Calculated properties

Q: What does SCAN+rVV10 give for a freestanding sheet of trigonal I<sub>6</sub>Mg<sub>2</sub>Mn [P-31m] (layer number N = 1)?
A: The net magnetization is 0.56 Bohr magnetons per atom.

Task: estimate the BEEF-vdW result for the (11-20) surface plane of hexagonal CaCdHP [P6<sub>3</sub>mc] (d<sub>slab</sub> = 10.5 Å).
Answer: CBM depth below vacuum 3.11 eV

Task: estimate the HSE06 hybrid DFT result for monoclinic SSe<sub>2</sub>Sn<sub>2</sub>Te [C2/m].
Answer: theoretical widest DOS gap near the Fermi level E<sub>F</sub> 0.380 eV and theoretical highest occupied to lowest unoccupied eigenvalue gap 0.380 eV

Task: estimate the r2SCAN meta-GGA result for a film, in (001) orientation, of Hf<sub>4</sub>MgN<sub>5</sub> (t<sub>film</sub> ≈ 9 Å, surface ∥ parent {100}_cubic, outermost Mg → Cd).
Answer: electron work function 3.78 eV